Calculated properties

Calculations on BeMnF6 (space group Cc) with DFT (r2SCAN) yield a mass per unit volume of 3.32 g/cc and a cohesive energy of 4.45 eV per atom.